Simulation summary

- Y2Zn6Ge3 in P-62m, (10-10) surface, d_slab = 12.9 Å: SG4 (remark: doubtful: it includes the strain energy of another functional's geometry) surface formation energy 1.21 J m-2